| compound | space group | system | method | remark | result |
|---|---|---|---|---|---|
| adsorbed cyclo[CH2CH2CH2CH2CH2CH2CH2CH2] on the Si-terminated PtSi(011) surface (axes b < a < c) | - | - | optB88-vdW//rev-vdW-DF2 | the same calculation in rev-vdW-DF2 missed its lab check | ΔE_ads (negative for stable adsorption) -0.74 eV; formation energy w.r.t. CH4(g) + H2(g) 4.73 eV |
| dissociation of an isolated MoOS2 molecule into MoS2 and O⁻ upon capture of a free electron | - | - | r²SCAN-D4//ωB97X-D3(BJ) | not checked against measurements | 0 K thermochemical limit for the reaction 4.54 eV |
| sapphire (aluminum oxide) | - | Fe_i center, charge +1, spin 3/2, about Ci symmetry, nucleus: Al with 6 O at 1.84 to 1.98 Å, 3.69 Å from the atom with the most spin, mean of 2 alike | HSE06 | the isotropic part lacks core polarization | principal ²⁷Al hyperfine coupling of smallest magnitude 0.55 MHz; aluminum-27 A-tensor principal value ranked second by magnitude 0.69 MHz; aluminum-27 A-tensor principal value with the largest magnitude 1.92 MHz |
| indium gallium zinc oxide | R3m, #160 | Sn_Ga center | HSE06 | a further charge may be stable; this method missed its lab check | most positive stable charge 1 e; minimum stable charge q_min 0.00 e |
| a free-standing (01-11) film of 6 cation layers cut from hexagonal (P-3m1) La2O3 | - | indexed on a 3.9 × 3.9 × 6.1 Å cell, bare | r²SCAN+rVV10 | not checked against measurements | avg. bond length of surface O (CN = 3) 2.34 Å; mean net Bader charge of surface O coordinated to 3 metal atoms -1.37 e; avg. bond length of surface O (CN = 4) 2.35 Å; mean net Bader charge of surface O coordinated to 4 metal atoms -1.34 e; avg. bond length of surface O (CN = 5) 2.70 Å; mean net Bader charge of surface O coordinated to 5 metal atoms -1.44 e |
| subsurface interstitial N under the Si-terminated MnP-type RhSi(011) surface | - | axes b < a < c, 1.3 N atoms/nm², most stable site 2.15 to 4.3 Å deep | BEEF-vdW on rescaled rev-vdW-DF2 geometries | the same calculation in rev-vdW-DF2 missed its lab check on pure metals; a whole plane shifted sideways, so it may depend on the slab's size | N absorption energy E_abs referenced to gas-phase NH3 − 3/2 H2 (negative values are exothermic) 3.21 eV; energy with respect to surface-adsorbed N 1.59 eV |
| single missing O atom in a stack of amorphous Al2O3 between two W(110) electrodes | - | 5.8 angstrom from the electrode's outer atomic plane at interface no. 1, inside non-crystalline Al2O3, bonding partners 4 Al, 8.8×10¹³ per square centimetre | HSE06 | one site in one model; another charge is nearly as low; unstable Bader basins | Bader electron transfer from the defect to the electrode -0.22 |
| indium zinc oxide (amorphous, 1 In per 1 Zn) | - | In atom (bonded to 5 O; 3.91 Å from the defect) at an O vacancy holding one H (charge +1; as H on metal; the missing O was bonded to 4 In; nearest metals In at 2.1 Å, In at 2.2 Å, In at 2.2 Å, In at 2.4 Å and Zn at 3.5 Å) | r²SCAN | such values missed their lab check, which had only other elements; a learned potential made the glass | indium-115 quadrupolar coupling C_Q 210 MHz; η (EFG) 0.23 |